Computed values

With r2SCAN+rVV10, we obtain for the band of the O-H stretch of hydrogen-bonded OH bonded to Hf (one mode per cell) at the reacting site after the step O-Hf(C5H5)(NMe2)(OH)* + H2O → O-Hf(C5H5)(OH)2* + HNMe2 (earlier: HfCp(NMe2)3 binds at O-H and loses NMe2 as HNMe2, then H2O replaces the grafted group's NMe2 with OH, releasing HNMe2) on α-cristobalite SiO2(101) with a single-silanol density of 4.9 nm⁻² (A_cell = 1.6 nm²) (remark: not checked against measurements; the product may have lower forms) an infrared intensity (per cell, field normal to the surface) of 70 km/mol.